First-principles data

crystal	functional	Hirshfeld charge on the less positive Si at the reaction site in the product [e]	Hirshfeld charge on the more positive Si at the reaction site in the product [e]
gas-phase insertion SiH(N(CH3)2)3 + SiCl2 → CH3N(CH3)Si(N(CH3)2)(SiHCl2)N(CH3)CH3	ωB97X-D3(BJ)	0.23	0.35
the gas-phase insertion SiH2Cl2 + SiHCl → SiH2ClSiHCl2	ωB97X-D3(BJ)	0.25	0.26